DFT results

DFT-r2SCAN gives RuVHf₄N₄ (Cm) a density of states within about 0.2 eV of the Fermi energy of 0.456 states/eV per atom.
vdW-DF-cx gives Ti₂SnSe₆ (C2/m) a density of states within about 0.2 eV of the Fermi energy of 0.225 states/eV per atom.